First-principles data

RPBE//rev-vdW-DF2 gives the reaction Ru(dmpd)2* → Ru(dmpd)* + dmpd* on Ru(10-15) precovered with 5.9 NH per nm² (1.69 nm² cell, dmpd: 2,4-dimethylpentadienyl) (remark: the layer rearranges into a higher form than its reference, and a lower one may exist; the search may have missed a lower arrangement of the layer; DFT didn't follow the whole path; the clean surface's value is doubtful; the top lies below the separated reactants or products) a transition-state energy relative to that on the clean surface, both referenced to the gas phase of 2.84 eV.

DFT (r2SCAN) gives a defect pair of an Al substitutional and a S substitutional (Al_C–S_C) in cubic carbon (space group Fd-3m, cubic) (in its lowest form at each charge) a lowest eigenvalue of the elastic dipole tensor in charge state 0 (positive for lattice expansion) of 35.2 eV, a middle principal value of the elastic dipole tensor Pij at q = 0 (positive = expands the crystal) of 45.0 eV and a largest eigenvalue of the defect force-dipole tensor at charge 0 (positive when the defect expands the lattice) of 75.1 eV.

LAK on r2SCAN geometries predicts that an O atom (bonded to 3 Ga; to 2 Ga without the defect; 3.00 Å from the defect) at interstitial H (charge +1; as a hydroxyl; nearest metals Zn at 2.5 Å, Ga at 2.6 Å, In at 2.6 Å, Ga at 2.8 Å and Ga at 2.8 Å) in amorphous In-Ga-Zn oxide (In:Ga:Zn = 1:4:1) (remark: such values missed their lab check; a learned potential made the glass; includes a lasting rearrangement of the glass) has a ¹⁷O NMR quadrupolar coupling parameter C_Q of 6.19 MHz.

PBEsol ΔSCF on r2SCAN+rVV10 geometries gives a C atom (bonded to 3 H and N; the higher in binding energy of 2 such) of intact adsorbed 1,3-dimethylimidazol-2-ylidene on hydroxylated (-111) face of monoclinic-phase ZrO2 bearing 4.5 bridging OH groups per square nanometer (coverage 0.75 per nm²) (remark: not checked against measurements; a bond of the surface opens) a core-level C 1s binding-energy shift (relative to C bonded to 3 H and N in gaseous IMe) of -0.39 eV.

optB86b-vdW on r2SCAN geometries gives vacancy-mediated migration of Na in orthorhombic molybdenum mononitride (space group Pnma, orthorhombic) (on Mo's site, paired with a vacancy of Mo, axes b < c < a) (remark: not checked against measurements; the perfect host can distort, which makes this less sure; a structure wasn't relaxed in its final electronic state; activation energies built on it missed their lab check) an energy barrier for migration parallel to [010] of 2.83 eV, an upper bound on the migration barrier within the (100) plane of 3.09 eV, an Em (3D), upper bound of 3.48 eV and an E_saddle,max (solute hops) − E_min (solute–vacancy pair) of 1.29 eV.

r2SCAN+rVV10 gives the band of the rock of NH2 bonded to Si (2 modes per cell) at the reacting site after the step N-H* + SiMe3(NMe2) → N-SiMe3* + HNMe2 on Si(100)-(2×1):H,NH2 (one of each per dimer, NH2 at the same end of every dimer in a row) (1.2 nm² cell) (remark: not checked against measurements; the product may have lower forms) a per-cell infrared absorption intensity for light polarized normal to the surface of 0.4 km/mol.

r2SCAN+rVV10 gives initially bare Au(111), after adsorbing 6.9 F per nm² (0.87 nm² cell) (remark: a rebuilt layer, which a real surface needn't reach; from a provisional projection) a ⟨ICOHP⟩ of intact Au–Au back bonds, before modification, surface Au sites taking up 1 added F of -0.67 eV and a bond-averaged ICOHP for intact back bonds from surface Au with 1 added F to neighboring Au, after modification of -0.69 eV.

DD-PBE0 on HSE06 geometries predicts that a defect pair of an Ag dopant on a Zn site and a S dopant on an O site (Ag_Zn–S_O) in zincite (zinc(II) oxide) (charge 0, spin 1/2, about C3v symmetry, nucleus: Zn with 3 O at 1.95 to 1.96 Å and 1 S at 2.27 Å, 3.78 Å from the atom with the most spin, mean of 3 alike) (remark: the isotropic part lacks core polarization) has a ⁶⁷Zn Fermi contact parameter a of -3.98 MHz and an axial hyperfine parameter b(⁶⁷Zn) (where A∥ = a + 2b) of -0.68 MHz.

LAK on r2SCAN geometries predicts that an O atom (bonded to 4 In; 3.00 Å from the defect) at interstitial H (charge -1; as H on metal; nearest metals Zn at 2.0 Å, In at 2.0 Å, Zn at 2.0 Å, Zn at 2.3 Å and Zn at 3.1 Å) in a-In-Zn-O (cation ratio In:Zn = 2:1) (remark: such values missed their lab check; a learned potential made the glass; it may ionize in a larger cell; usually not the lowest form at this charge) has a ¹⁷O NMR quadrupolar coupling parameter C_Q of 1.92 MHz.

transition-state theory with Eckart tunneling on r2SCAN-D4//ωB97X-D3(BJ) gives the gas-phase abstraction Pt(acac)2 + O → Pt(CH3C(O)CHC(CH2)O)(acac) + OH (acac: acetylacetonate) (remark: not checked against measurements) a decadic logarithm of the reaction rate constant in cm³ per molecule per second at 100 °C in the high-pressure limit of -9.3, a decadic logarithm of the reaction rate constant in cm³ per molecule per second at 200 °C in the high-pressure limit of -9.3, a decadic logarithm of the reaction rate constant in cm³ per molecule per second at 300 °C in the high-pressure limit of -9.5 and a decadic logarithm of the reaction rate constant in cm³ per molecule per second at 400 °C in the high-pressure limit of -9.6.

hybrid DFT (HSE06) predicts that a defect pair of a N dopant on an O site and a N dopant on an O site (N_O–N_O) in rutile stannic oxide (charge -1, spin 1/2, about Cs symmetry, nucleus: N with 3 Sn at 2.01 to 2.02 Å, part of the defect, 3.32 Å from the atom with the most spin) has a ¹⁴N A-tensor eigenvalue of smallest magnitude of 0.72 MHz, a principal component of A(¹⁴N) with the second-largest magnitude of 0.77 MHz, a ¹⁴N hyperfine A-tensor eigenvalue with the largest absolute value of 8.50 MHz and a core spin-polarisation contribution to the ¹⁴N Fermi contact term of -2.56 MHz.

DD-r2SCAN predicts that a defect pair of a B dopant on a C site and a Mg dopant on a Si site (B_C–Mg_Si) in 4H-silicon carbide (space group P63mc, hexagonal) (on the hexagonal site of Si and the quasi-cubic site of C, net spin 1 μB at charge 0 and 0 μB at charge -1) (remark: one charge is never the lowest (negative U); such values missed their lab check) has a relaxation energy in charge state 0, from the equilibrium geometry of charge state -1 of 0.31 eV, a Huang–Rhys factor in charge state 0, starting from the geometry of charge state -1 of 4.6, an effective vibrational quantum ħΩ at charge 0 along the generalized coordinate Q between charge states 0 and -1 of 56 meV, a relaxation energy in charge state -1, from the equilibrium geometry of charge state 0 of 0.39 eV, a Huang–Rhys factor in charge state -1, starting from the geometry of charge state 0 of 5.4 and an effective vibrational quantum ħΩ at charge -1 along the generalized coordinate Q between charge states 0 and -1 of 64 meV.

harmonic transition-state theory on r2SCAN+rVV10//rev-vdW-DF2 predicts that the reaction Rh(CH2CHCH2)(CO)2* → Rh(CO)2* + CH2CHCH2* on Si-terminated MnP-type RhSi(011) (axes b < a < c) precovered with 20.2 Rh per nm² (1.58 nm² cell) (remark: the same calculation in rev-vdW-DF2 missed its lab check on clean surfaces' barriers; an adsorbed state may be short-lived; it may split as it lands; the surface itself rearranges; may be too fast, as any rise to the separated fragments isn't counted) has a log10 of the forward rate coefficient in s⁻¹ at 200 °C of 11.5, a log10 of the forward rate coefficient in s⁻¹ at 300 °C of 12.0 and a log10 of the forward rate coefficient in s⁻¹ at 400 °C of 12.3.

r2SCAN+rVV10 on rescaled rev-vdW-DF2 geometries gives Rh on one Si site 5.1 Å below the Si-terminated C49-TiSi2(021) surface (axes a < c < b) (remark: the same calculation in rev-vdW-DF2 missed its lab check on pure metals; the real surface would probably be partly covered by its own adatoms) a substitution energy of Rh for Si relative to bulk Rh and bulk Si of 0.04 eV.

DFT (r2SCAN) predicts that hexagonal germanium(IV) nitride (space group P63/m, hexagonal) (β-Si3N4-type structure, in shear on (01-10) along [0001], other stresses relaxed) (remark: not checked against measurements) has an engineering shear strain γ at the ideal shear strength of 21 %.

HISS gives V_Ga near the interface of pseudomorphic Al0.25Ga0.75N on GaN(0001) (4.2 Å into the GaN from interface 2, the N face, (000-1), of GaN against Al0.25Ga0.75N, at a site bonded to 4 N) (remark: one site in one model; shallow levels aren't counted; the defect moves or rebonds away from this site; includes a wider rearrangement of the stack; a broken-symmetry spin state) a stable defect charge at EF − EV = 0, with EV that of GaN of 4 e and a stable charge state for the Fermi level at the GaN conduction band minimum of -3 e.